{"compound": "GaBP2", "space_group": "R3m", "method": "PBEsol", "remark": "doubtful: the gap is so narrow that the bands may be inverted", "conduction-band effective mass [m₀]": 0.36}
{"compound": "RbNaCu4Cl4I2", "space_group": "Pm, no. 6", "method": "HSE06", "conduction-band effective mass [m₀]": 0.37}
{"compound": "rock-salt SrO", "system": "(110) biaxial strain, ε = +1%", "observed": "unstrained SrO (Fm-3m): electron mass 0.77 m_e (polaron, Hall mobility)", "method": "PBEsol", "remark": "doubtful", "conduction-band effective mass [m₀]": 0.51}
{"compound": "antiperovskite Sr3GeO", "space_group": "Pnma, no. 62", "system": "(001) biaxial strain, ε = -0.75%", "method": "PBEsol", "remark": "doubtful: the gap is so narrow that the bands may be inverted", "conduction-band effective mass [m₀]": 0.11}
{"compound": "C18H8N4O2", "space_group": "C2/m, no. 12", "system": "at 2 gigapascals", "method": "rVV10", "remark": "doubtful", "conduction-band effective mass [m₀]": 1.21}
{"compound": "In2AlP2As", "space_group": "P3m1, no. 156", "system": "(0001) biaxial strain, ε = +0.8%", "method": "r2SCAN", "conduction-band effective mass [m₀]": 0.10}
{"compound": "BaSrTi2O6", "space_group": "R3m", "method": "r2SCAN", "conduction-band effective mass [m₀]": 0.82}
{"compound": "AuS2Cl", "space_group": "C222_1, no. 20", "system": "-1% [100] uniaxial strain", "method": "r2SCAN", "conduction-band effective mass [m₀]": 0.50}